Crystal; Case; Theory; Remark; Initial-state ⟨EB(defect) − EB(no defect)⟩ for the O 1s level of the same atoms [eV]
a-InGaZnO4 (low density, 5.24 g/cc); "11 non-hydroxyl O atoms (those within 4 Å of the defect) at interstitial H (charge +1; as a hydroxyl; nearest metals Zn at 2.5 Å, In at 2.7 Å, Ga at 3.2 Å, Ga at 3.4 Å and Zn at 3.5 Å)"; DFT (r2SCAN); "not checked against measurements; a learned potential made the glass; without the cell's charged background, about 0.2 eV higher per unit of positive charge"; 0.14